First-principles data

ReSSe (P$\bar{3}$m1)
functional: PBE+D3(BJ)
formation energy: -0.3 eV/atom

Cd4SSeTe2 (P-42m, no. 111)
functional: GLLB-SC
mean electron effective mass: 0.10 m_e